Computed values

When Pr2Mn4Si3Ge (Amm2) is calculated with HSE (remark: doubtful), the electronic density of states near the Fermi level (within about 0.4 eV) is 0.411 states/eV per atom, the electron spin polarization in an energy window around E_F is -24.87 % and the maximum spin magnetic moment on a single atom is 3.480 μB.
When MnMoV2 (P4/mmm) is calculated with AM05, the electronic density of states near the Fermi level (within about 0.4 eV) is 0.683 states/eV per atom.
We ran SCAN on Ni4InSn7 (P-43m) (remark: doubtful) and found that its electronic density of states near the Fermi level (within about 0.4 eV) is 0.386 states/eV per atom and its enthalpy of mixing ΔH_mix from the Fm-3m end members NiSn2 and NiIn2 is -18.82 meV atom⁻¹.
We ran HISS on Ga2B2N2SbAs (Cm) and found that its electronic density of states near the Fermi level (within about 0.4 eV) is 0.028 states/eV per atom and its enthalpy of mixing ΔH_mix from the P3m1 end members GaBNSb and GaBNAs is 22.13 meV atom⁻¹.
When La6GaFeO2 (Fm-3m) is calculated with PBEsol+SOC (remark: not the ground state), the electronic density of states near the Fermi level (within about 0.4 eV) is 1.046 states/eV per atom, the maximum spin magnetic moment on a single atom is 2.974 μB and the magnitude of the largest atomic orbital magnetic moment is 0.124 μB.
When Al4Ga3InLa2Ba2 (I4mm) is calculated with HSE, the electronic density of states near the Fermi level (within about 0.4 eV) is 0.578 states/eV per atom.
We ran HSEsol on Sc4HfZrCo6 (I4/mmm) and found that its electronic density of states near the Fermi level (within about 0.4 eV) is 0.342 states/eV per atom, its electron spin polarization in an energy window around E_F is 24.99 %, its maximum spin magnetic moment on a single atom is 1.441 μB and its enthalpy of mixing ΔH_mix from the P4/mmm end members Sc2ZrCo3 and Sc2HfCo3 is 0.107 meV atom⁻¹.
When TaMoN2 (P-6) is calculated with GGA-PBEsol, the electronic density of states near the Fermi level (within about 0.4 eV) is 0.467 states/eV per atom, the Hill-averaged shear modulus G_H is 126.1 GPa, the Hill Young's modulus E_H is 334.8 GPa, the elastic constant C11 is 458.3 GPa, the elastic constant C12 is 277.1 GPa and the elastic constant C13 is 197.5 GPa.